Calculations on cubic TaZnNdPbO6 (F-43m, cubic) with PBE yield a total magnetic moment per atom of 0.30 μ_B/atom.

Calculations on tetragonal Hf3Ag2La2O10 (I4/mmm, tetragonal) with MACE-MPA-0+D3(BJ) (machine-learned potential) yield an E_f of -3.03 eV atom⁻¹.